DFT results

diamond cubic Si [Fd-3m], Nb on Si's site, net spin 0 μB at charge +1 and 1 μB at charge 0 by DD-r²SCAN (remark: one vibration describes it poorly; such barriers missed their lab check, and real ones can be far lower) => classical capture barrier from the configuration-coordinate curves (hole capture at charge 0) 1.15 eV, Marcus capture barrier (hole capture at charge 0) 0.00 eV
low quartz (SiO<sub>2</sub>), C-H pair (C<sub>O</sub>–H<sub>i</sub>), total magnetization (μB): 1 for q = 0, 0 for q = -1 by HISS (remark: such values missed their lab check) => relaxation energy (charge 0, from the geometry of charge -1) 1.21 eV, Huang Rhys factor (charge 0, from the geometry of charge -1) 20, effective phonon energy (charge 0, along the 0/-1 configuration coordinate) 51 meV, relaxation energy (charge -1, from the geometry of charge 0) 1.20 eV, Huang Rhys factor (charge -1, from the geometry of charge 0) 19, effective phonon energy (charge -1, along the 0/-1 configuration coordinate) 53 meV
polar orthorhombic (Pca21) ZrO<sub>2</sub> with In on 6.25% of the cation sites and Ta on 6.25% of the cation sites, σ = 0, Zr<sub>28</sub>In<sub>2</sub>Ta<sub>2</sub>O<sub>64</sub> SQS (one configuration), homogeneous P reversal through Pbcm, O anions traversing the metal planes by DFT-PBEsol (remark: the same calculation in r2SCAN+rVV10 missed its lab check; real films switch at far lower fields) => intrinsic coercive field from the path's steepest slope (forward) 14.5 MV/cm, intrinsic coercive field from the path's steepest slope (backward) 14.3 MV/cm
surface reaction CCCHCHO(ads) + O(ads) → CCCHCO(ads) + OH(ads) on Cu(111) by harmonic transition-state theory on RPBE//rev-vdW-DF2 => log10 of the forward rate constant in s⁻¹ (200 °C, per site at unit coverages) -2.3, log10 of the forward rate constant in s⁻¹ (300 °C, per site at unit coverages) 0.3, log10 of the forward rate constant in s⁻¹ (400 °C, per site at unit coverages) 2.2, log10 of the backward rate constant in s⁻¹ (300 °C, per site at unit coverages) 3.1
atomic H adsorbed on bare TiN(111), ending in Ti, 1.08 adsorbates per nm² by rev-vdW-DF2 (remark: the same calculation in r2SCAN+rVV10 missed its lab check) => adsorption energy (negative if bound) -3.76 eV, adsorption energy (against half a free H2 molecule) -1.33 eV
amorphous Al<sub>2</sub>O<sub>3</sub> with 7.2×10¹⁴ OH/cm², reaction O-H* + Zr(NMe2)4 → O-Zr(NMe2)3* + HNMe2 (Zr(NMe2)4 = tetrakis(dimethylamido)zirconium), lateral cell area: 1.11 nm² by optB88-vdW//r²SCAN+rVV10 (remark: r2SCAN+rVV10 missed its lab check on barriers; crowded by its periodic images; includes a surface proton's move; one patch of a glass that a learned potential made; the slab has a lower form) => activation barrier (from the adsorbed state) 0.21 eV
NiSi(010) (clean surface, Pnma indexing, b = shortest axis), O atom (bonded to 2 H, and to Si of the surface) of intact adsorbed H2O, adsorbate coverage of 0.89 per nm² by RPBE ΔSCF on r²SCAN+rVV10 geometries (remark: its lab check passed, but had no case like this; the thin slab distorts; the surface is metastable, as it has a lower form) => core-level O 1s binding energy (from the Fermi level, calibrated to one measured line) 534.16 eV
reaction Ru(acac)2(CO)2* + H* → Ru(acac)(CO)2* + Hacac* on Al-terminated RuAl(100), Hacac: acetylacetone (enol), acac: acetylacetonate by rev-vdW-DF2 (remark: this method missed its lab check; the barrier may be too low, as DFT didn't follow the whole path; the barrier may be far too high, as the path may not begin at the reactant's lowest pose; only an estimate, as no saddle converged) => activation barrier from the separately adsorbed reactants 1.22 eV